DFT results

When ordered HfS0.5Te1.5 (space group P-3m1) is calculated with r²SCAN+D3(BJ), the crystal density is 7.347 g/cm3, the nearest-neighbor distance averaged over all atoms is 2.740 Å, the lattice parameter along the a axis is 7.726 Å, the unit-cell edge length c is 6.749 Å and the mean separation ⟨d⟩ between sulfur and its 3 closest neighbors is 2.565 Å.